Compound & Symmetry & System & Method & Calculated Kane energy parameter of the lowest vertical band-to-band transition [eV] \\
\hline
stannite-type GaZn$_{2}$CuSe$_{4}$ & - & gap: HSE06, wavelength: 589, thickness: 500 & r2SCAN & 2.34 \\
monoclinic tristrontium tungstate & P2$_{1}$/c & gap: HSE06, wavelength: 589, thickness: 500 & r2SCAN & 0.00 \\
Sb16Se21S3 & P-1 & gap: HSE06, wavelength: 589, thickness: 500 & r2SCAN+rVV10 & 0.15 \\
tetragonal MnMgTe$_{2}$ & P-4m2 & gap: HSE06, wavelength: 589, thickness: 500 & r2SCAN+rVV10 & 0.02 \\
orthorhombic SnAg$_{2}$BaS$_{4}$ & I222 & gap: HSE06, wavelength: 589, thickness: 500 & r2SCAN & 0.08 \\
Li2CoSiO4 & Pmn21 & gap: HSE06, wavelength: 589, thickness: 500 & r2SCAN+U & 0.01 \\
Sr2FeWO6 & P21/c & gap: HSE06, wavelength: 589, thickness: 500 & r2SCAN+U & 0.00 \\
Rb2LiPO4 & Cmc21 & gap: HSE06, wavelength: 589, thickness: 500 & r2SCAN+rVV10 & 0.00 \\